DFT results

aqueous equilibrium [Cu(C3H2O4)(H2O)2]⁻ + C3H2O4²⁻ ⇌ [Cu(C3H2O4)2(H2O)]³⁻ + H2O, ligand, in any protonation state: malonate by r2SCAN-D4/SMD//B3LYP-D4 with 12 explicit outer waters (remark: the same calculation in ωB97M-V/SMD missed its lab check; the method's mean absolute error on like measurements is 1.9 log units) → base-10 logarithm of the binding constant K at 25 °C -3.0